First-principles data

formula	space group	method	Fermi-level DOS projected onto Ir 5d orbitals (per eV per Ir atom)	Fermi-level DOS projected onto Sn 5s orbitals (per eV per Sn atom)	Fermi-level DOS projected onto Sn 5p orbitals (per eV per Sn atom)	Fermi-level DOS projected onto Bi 6s orbitals (per eV per Bi atom)	Fermi-level DOS projected onto Bi 6p orbitals (per eV per Bi atom)
Ir5Sn6Bi	#107	r2SCAN	0.13	0.040	0.065	0.021	0.17